Simulation summary

Crystal  Space group  Case  Method  Theoretical band-gap energy [eV]
HfNbTi2O8  Pm  +3.6% shear strain between [100] and [010]  PBEsol  0.0
ordered Hg0.5Zn0.5S0.5Se0.5  P3m1  -4.5% biaxial strain parallel to (0001)  PBE  0.0
CdZrNi2In  Cmmm  +1% uniaxial strain along [001], other dimensions held  PBEsol  0.0
eta-Hf3N2  R-3m  -2% uniaxial strain along [0001]  PW91  0.0